DFT results

Compound & Space group & Method & Direct absorption onset at α = 1 μm⁻¹ [eV] & Calculated E$_{onset}$ − E$_g$ [eV] & Direct absorption onset at α = 10 μm⁻¹ [eV] & α$_{direct}$ at λ = 589 nm [per μm] & Maximum theoretical PV efficiency for a 0.5-micrometer-thick absorber (direct absorption only) [%] \\
\hline
Li$_2$BaS$_2$ & I4/mmm & r²SCAN shifted to the HSE06 gap & 3.27 & 0.32 & 4.22 & 0.00 & 2.2 \\
AlOF & P2$_1$/c & r²SCAN shifted to the HSE06 gap & 7.67 & 0.52 & 8.73 & 0.00 & 0.0 \\
BaMnV$_2$O$_8$ & P-3 & r²SCAN+U shifted to the HSE06 gap & 3.77 & 0.09 & 3.87 & 0.00 & 0.3 \\
C3H2F3N3S & P21/c & r²SCAN+rVV10 shifted to the HSE06 gap & 4.28 & 0.03 & 4.28 & 0.00 & 0.0 \\